Task: estimate the DFT-r2SCAN result for Li₃ScCl₆ in C2, no. 5.
Answer: V/N 20.8 A^3/atom

Q: What does r²SCAN+rVV10 give for the (100) surface of sulvanite Cu3NbTe4 in P-43m?
A: The surface energy per unit area is 0.56 J/m².

Q: What does DFT-r2SCAN give for La₁₀Bi₈O₂₇ in P1, no. 1?
A: The mass density is 7.10 g/cm3, the E_compound − E_competing phases is 3 meV per atom and the crystal binding energy relative to isolated atoms is 5.65 eV/atom.

Task: estimate the DFT-r2SCAN result for the (111) surface of alpha′-Ag3In in Pm-3m.
Answer: H adsorption energy (r2SCAN) 0.09 eV, r2SCAN-calculated adsorption energy E_ads for OOH 3.726 eV and r²SCAN adsorption energy difference ΔE_H − ΔE_OOH -3.64 eV